DFT results

| crystal | theory | remark | Si–I bond length in the adsorbate [Å] |
|---|---|---|---|
| SiIN(CH3)2 adsorbed on Si-terminated HfSi(210) (axes b < c < a) | rev-vdW-DF2 | some starts fell apart, so it may be short-lived | 2.76 |
| SiIN(C(CH3)(NCH3))(CH3) adsorbed on Si-terminated CoSi2(111) | rev-vdW-DF2 | - | 2.51 |
| SiIN(CH₃)₂/TiSi(210) adsorption system (Si-terminated surface, crystal axes chosen so that b < c < a) | rev-vdW-DF2 | - | 2.77 |
| cyclo[C(CH₂CH₃)(SiI)CHCHCHCH] adsorbate on Ni-terminated Ni₂Si(100) in the δ phase (setting with b < a < c) | rev-vdW-DF2 | - | 2.75 |